Computed values

- NbV2Mn6 in Fmmm, (010) surface: r2SCAN surface energy 1.9 J/m2
- MnCo3Ga4 in P4/mmm: r2SCAN magnetic moment 0.3 μB/atom
- rhombohedral FeRu in R-3m, (02-21) facet: r2SCAN work function 4.6 eV
- tetragonal TmMnC in P42/mmc: r2SCAN formation energy -0.4 eV/atom
- trigonal CoSnNbO6 in P-31c: r²SCAN+U+rVV10 magnetic moment 0.0 μB/atom
- monoclinic AuIrO4 in P21/c: r2SCAN density 10.86 g/cm³, energy above competing phases 117 meV/atom, cohesive energy 4.07 eV/atom, states at Fermi level 0.52 per eV per atom
- tetragonal CoNiPd2 in P4/mmm: PBEsol+DMFT at 600 K with a fixed double counting, paramagnetic paramagnet's gap by DMFT 0.0 eV, largest instantaneous local moment along one axis by DMFT 1.98 μB, paramagnet's largest lasting local moment along one axis by DMFT 1.81 μB
- trigonal MgNb2N4 in P3: r2SCAN volume 14 Å³/atom